IrRhCoNi in R3m, no. 160 by DFT (r2SCAN) => magnetic moment 0.79 μB per atom